DFT results

Formula  Symmetry  Theory  Remark  ΔH_mix relative to RbKPb2Sb2 (P3m1) and RbNaPb2Sb2 (P3m1) [meV per atom]
ordered Rb0.5K0.25Na0.25PbSb  Cm  LDA  doubtful: it includes the strain energy of another functional's geometry  2.794